DFT results

r2SCAN run on AgCu2VSe4 (P-42m) finished: max. phonon frequency = 349 cm⁻¹, highest LO phonon frequency at Γ = 344 cm⁻¹, phonon band centre = 165 cm⁻¹, ΘD from the first moment of the phonon DOS = 316 K, largest gap in the phonon spectrum = 90 cm⁻¹, vibrational zero-point energy = 30.6 meV per atom
r2SCAN run on Cu2ZnGeSe2S2 (No. 31) finished: max. phonon frequency = 374 cm⁻¹, highest LO phonon frequency at Γ = 374 cm⁻¹, phonon band centre = 182 cm⁻¹, ΘD from the first moment of the phonon DOS = 348 K, largest gap in the phonon spectrum = 26 cm⁻¹, vibrational zero-point energy = 33.8 meV per atom
r2SCAN run on Mg2GaO2(BO3) (Pbam) finished: max. phonon frequency = 1403 cm⁻¹, highest LO phonon frequency at Γ = 1403 cm⁻¹, phonon band centre = 486 cm⁻¹, ΘD from the first moment of the phonon DOS = 933 K, largest gap in the phonon spectrum = 236 cm⁻¹, vibrational zero-point energy = 90.5 meV per atom
r2SCAN run on CsCrO3Cl (caesium chlorochromate) (No. 62) finished: max. phonon frequency = 1037 cm⁻¹, highest LO phonon frequency at Γ = 1037 cm⁻¹, phonon band centre = 315 cm⁻¹, ΘD from the first moment of the phonon DOS = 603 K, largest gap in the phonon spectrum = 490 cm⁻¹, vibrational zero-point energy = 58.5 meV per atom
r2SCAN+U run on Sr3YFeO6 (R-3c) finished: max. phonon frequency = 579 cm⁻¹, phonon band centre = 276 cm⁻¹, ΘD from the first moment of the phonon DOS = 530 K, largest gap in the phonon spectrum = 0 cm⁻¹, vibrational zero-point energy = 51.4 meV per atom, cv at 298 K = 0.461 J/g·K
r2SCAN run on Mn3TiS6 (R3) (remark: may be too low, without LO-TO splitting) finished: max. phonon frequency = 337 cm⁻¹
r2SCAN+U run on TiVF6 (No. 148) finished: max. phonon frequency = 632 cm⁻¹, highest LO phonon frequency at Γ = 632 cm⁻¹, phonon band centre = 299 cm⁻¹, ΘD from the first moment of the phonon DOS = 574 K, largest gap in the phonon spectrum = 80 cm⁻¹, vibrational zero-point energy = 55.6 meV per atom
r2SCAN run on Ag6RuF12 (R-3) (remark: may be too low, without LO-TO splitting) finished: max. phonon frequency = 581 cm⁻¹
r2SCAN+rVV10 run on Ga4BiAs3 (No. 38) (remark: may be too low, without LO-TO splitting) finished: max. phonon frequency = 267 cm⁻¹
r2SCAN+U run on InCrO3 (No. 62) finished: max. phonon frequency = 707 cm⁻¹, highest LO phonon frequency at Γ = 701 cm⁻¹, phonon band centre = 368 cm⁻¹, ΘD from the first moment of the phonon DOS = 706 K, largest gap in the phonon spectrum = 0 cm⁻¹, vibrational zero-point energy = 68.5 meV per atom
r2SCAN+rVV10 run on K2Te (Fm-3m) finished: max. phonon frequency = 144 cm⁻¹, highest LO phonon frequency at Γ = 144 cm⁻¹, phonon band centre = 92 cm⁻¹, ΘD from the first moment of the phonon DOS = 177 K, largest gap in the phonon spectrum = 0 cm⁻¹, vibrational zero-point energy = 17.2 meV per atom
r2SCAN+U run on ZnNi2F6 (No. 136) finished: max. phonon frequency = 535 cm⁻¹, highest LO phonon frequency at Γ = 532 cm⁻¹, phonon band centre = 280 cm⁻¹, ΘD from the first moment of the phonon DOS = 537 K, largest gap in the phonon spectrum = 0 cm⁻¹, vibrational zero-point energy = 52.1 meV per atom
r2SCAN run on Sr2CuRuO6 (No. 12) (remark: may be too low, without LO-TO splitting) finished: max. phonon frequency = 694 cm⁻¹
r2SCAN run on ordered In0.5Al0.5P (No. 122) finished: max. phonon frequency = 471 cm⁻¹, highest LO phonon frequency at Γ = 471 cm⁻¹, phonon band centre = 257 cm⁻¹, ΘD from the first moment of the phonon DOS = 493 K, largest gap in the phonon spectrum = 33 cm⁻¹, vibrational zero-point energy = 47.8 meV per atom
r2SCAN run on SrLa2SnO6 (No. 148) finished: max. phonon frequency = 634 cm⁻¹, phonon band centre = 283 cm⁻¹, ΘD from the first moment of the phonon DOS = 544 K, largest gap in the phonon spectrum = 7 cm⁻¹, vibrational zero-point energy = 52.7 meV per atom, cv at 298 K = 0.358 J/g·K
r2SCAN+U run on V2SiO5 (Fddd) finished: max. phonon frequency = 1066 cm⁻¹, highest LO phonon frequency at Γ = 1042 cm⁻¹, phonon band centre = 452 cm⁻¹, ΘD from the first moment of the phonon DOS = 867 K, largest gap in the phonon spectrum = 246 cm⁻¹, vibrational zero-point energy = 84.0 meV per atom
r2SCAN run on dolerophanite (copper(II) oxysulfate) finished: max. phonon frequency = 1257 cm⁻¹, highest LO phonon frequency at Γ = 1256 cm⁻¹
r2SCAN run on Sr3ScIrO6 (No. 167) finished: max. phonon frequency = 638 cm⁻¹, highest LO phonon frequency at Γ = 638 cm⁻¹, phonon band centre = 303 cm⁻¹, ΘD from the first moment of the phonon DOS = 582 K, largest gap in the phonon spectrum = 0 cm⁻¹, vibrational zero-point energy = 56.4 meV per atom
r2SCAN run on AlSiO3(OH) phase Egg finished: max. phonon frequency = 3045 cm⁻¹, highest LO phonon frequency at Γ = 3045 cm⁻¹, phonon band centre = 702 cm⁻¹, ΘD from the first moment of the phonon DOS = 1347 K, largest gap in the phonon spectrum = 1646 cm⁻¹, vibrational zero-point energy = 130.6 meV per atom
r2SCAN+U run on Sr3NiPtO6 (No. 167) finished: max. phonon frequency = 640 cm⁻¹, phonon band centre = 290 cm⁻¹, ΘD from the first moment of the phonon DOS = 556 K, largest gap in the phonon spectrum = 72 cm⁻¹, vibrational zero-point energy = 53.9 meV per atom, cv at 298 K = 0.371 J/g·K
r2SCAN run on perovskite KCuF3 (I4/mcm) finished: max. phonon frequency = 558 cm⁻¹, highest LO phonon frequency at Γ = 558 cm⁻¹, phonon band centre = 221 cm⁻¹, ΘD from the first moment of the phonon DOS = 425 K, largest gap in the phonon spectrum = 0 cm⁻¹, vibrational zero-point energy = 41.2 meV per atom
r2SCAN+rVV10 run on C8H8Br2 (P21/c) finished: max. phonon frequency = 3174 cm⁻¹, phonon band centre = 1104 cm⁻¹, ΘD from the first moment of the phonon DOS = 2118 K, largest gap in the phonon spectrum = 1398 cm⁻¹, vibrational zero-point energy = 205.3 meV per atom, cv at 298 K = 0.685 J/g·K
r2SCAN+U run on Ruddlesden-Popper dicalcium manganate (No. 142) finished: max. phonon frequency = 842 cm⁻¹, phonon band centre = 348 cm⁻¹, ΘD from the first moment of the phonon DOS = 667 K, largest gap in the phonon spectrum = 0 cm⁻¹, vibrational zero-point energy = 64.6 meV per atom, cv at 298 K = 0.683 J/g·K
r2SCAN+rVV10 run on MnGaAlSe4 (No. 82) finished: max. phonon frequency = 383 cm⁻¹, highest LO phonon frequency at Γ = 383 cm⁻¹, phonon band centre = 178 cm⁻¹, ΘD from the first moment of the phonon DOS = 342 K, largest gap in the phonon spectrum = 87 cm⁻¹, vibrational zero-point energy = 33.1 meV per atom
r2SCAN+rVV10 run on Rb4CdCl6 (No. 167) finished: max. phonon frequency = 221 cm⁻¹, phonon band centre = 113 cm⁻¹, ΘD from the first moment of the phonon DOS = 216 K, largest gap in the phonon spectrum = 0 cm⁻¹, vibrational zero-point energy = 20.9 meV per atom, cv at 298 K = 0.400 J/g·K
r2SCAN run on Ru3Al2B2 (No. 65) finished: max. phonon frequency = 818 cm⁻¹, phonon band centre = 314 cm⁻¹, ΘD from the first moment of the phonon DOS = 603 K, largest gap in the phonon spectrum = 20 cm⁻¹, vibrational zero-point energy = 58.4 meV per atom, cv at 298 K = 0.374 J/g·K
r2SCAN+rVV10 run on Ba2SiS4 (barium orthothiosilicate) (No. 62) finished: max. phonon frequency = 577 cm⁻¹, highest LO phonon frequency at Γ = 577 cm⁻¹, phonon band centre = 206 cm⁻¹, ΘD from the first moment of the phonon DOS = 396 K, largest gap in the phonon spectrum = 144 cm⁻¹, vibrational zero-point energy = 38.4 meV per atom
r2SCAN+rVV10 run on InSnSe (No. 164) (remark: may be too low, without LO-TO splitting) finished: max. phonon frequency = 214 cm⁻¹
r2SCAN+U run on V2Si2O7 (No. 227) finished: max. phonon frequency = 982 cm⁻¹, phonon band centre = 493 cm⁻¹, ΘD from the first moment of the phonon DOS = 946 K, largest gap in the phonon spectrum = 0 cm⁻¹, vibrational zero-point energy = 91.7 meV per atom, cv at 298 K = 0.646 J/g·K
r2SCAN+rVV10 run on Cs3In2Br9 (No. 194) finished: max. phonon frequency = 224 cm⁻¹, highest LO phonon frequency at Γ = 223 cm⁻¹, phonon band centre = 90 cm⁻¹, ΘD from the first moment of the phonon DOS = 173 K, largest gap in the phonon spectrum = 33 cm⁻¹, vibrational zero-point energy = 16.7 meV per atom
r2SCAN run on alpha-aluminium trifluoride (No. 167) finished: max. phonon frequency = 805 cm⁻¹, highest LO phonon frequency at Γ = 805 cm⁻¹, phonon band centre = 388 cm⁻¹, ΘD from the first moment of the phonon DOS = 745 K, largest gap in the phonon spectrum = 0 cm⁻¹, vibrational zero-point energy = 72.2 meV per atom
r2SCAN run on HfTi2N (No. 65) finished: max. phonon frequency = 649 cm⁻¹, phonon band centre = 297 cm⁻¹, ΘD from the first moment of the phonon DOS = 570 K, largest gap in the phonon spectrum = 94 cm⁻¹, vibrational zero-point energy = 55.3 meV per atom, cv at 298 K = 0.285 J/g·K